First-principles data

ordered Mg₀.₄Cd₀.₅Hg₀.₁Te [C222, No. 21] by HSE => mixing energy relative to Mg₂Cd₃Te₅ and Mg₂Hg₃Te₅ in the I-4m2 structure 0.758 meV per atom